DFT results

* ZnMg2La3 (space group Cmmm): r²SCAN La 5d partial density of states at the Fermi level per eV per La atom 1.57, La 4f partial density of states at the Fermi level per eV per La atom 0.13, Zn 3d partial density of states at the Fermi level per eV per Zn atom 0.022
* Ga2Pd5Ni (space group Pbam): r²SCAN number of electrons in occupied 3d states per Ni atom 8.7, DOS-weighted average of E − EF over occupied Ni 3d states -2.02 eV, number of electrons in occupied 4d states per Pd atom 9.3, DOS-weighted average of E − EF over occupied Pd 4d states -3.06 eV, number of electrons in occupied 4s states per Ga atom 1.2, DOS-weighted average of E − EF over occupied Ga 4s states -6.85 eV
* Zn6Au5Ir (space group C2/m): r²SCAN number of electrons in occupied 5d states per Ir atom 8.6, DOS-weighted average of E − EF over occupied Ir 5d states -2.55 eV, number of electrons in occupied 5d states per Au atom 9.8, DOS-weighted average of E − EF over occupied Au 5d states -5.22 eV, number of electrons in occupied 3d states per Zn atom 10, DOS-weighted average of E − EF over occupied Zn 3d states -7.83 eV
* Ba3Se2S (space group P-3m1): HSE calculated band gap 2.86 eV
* Al2Fe4C (space group I41/amd): r²SCAN mean Bader effective charge QB of Fe -0.36 e, mean Bader effective charge QB of Al 1.42 e, mean Bader effective charge QB of C -1.40 e
* Ti5LaBa4O15 (space group C2/m): r²SCAN+U number of electrons in occupied 5p states per Ba atom 5.9, DOS-weighted average of E − EF over occupied Ba 5p states -12.91 eV, number of electrons in occupied 5d states per La atom 1.0, DOS-weighted average of E − EF over occupied La 5d states -5.35 eV, number of electrons in occupied 4f states per La atom 0.2, DOS-weighted average of E − EF over occupied La 4f states -4.29 eV
* Zn5MgSr12 (space group Immm): r²SCAN ΔHf -0.10 eV/atom
* Zn2FeZr3 (space group P4/mmm): r²SCAN net magnetic moment μ 0.00 μB/atom